DD-PBE0 on HSE06 geometries run on GaN, Ge–Mn defect pair (Ge_Ga–Mn_Ga), charge 0, spin 5/2, about C1 symmetry, nucleus: Ga with 4 N at 1.91 to 1.96 Å, 3.18 Å from the atom with the most spin, the higher in isotropic coupling's size of 2 such finished: ⁶⁹Ga quadrupole coupling constant = -9.31 MHz, Voronoi spin population of the atom = 0.008 electrons
DD-PBE0 on HSE06 geometries run on β-Ga2O3 in C2/m, Si on Ga's site next to Zn on Ga's site, charge +1, spin 1/2, on the Ga site with 4 O at a mean 1.84 Å and the Ga site with 4 O at a mean 1.84 Å, about C1 symmetry, nucleus: Ga with 4 O at 1.81 to 1.91 Å, 1.91 Å from the atom with the most spin finished: ⁶⁹Ga quadrupole coupling constant = 29.8 MHz, Voronoi spin population of the atom = -0.006 electrons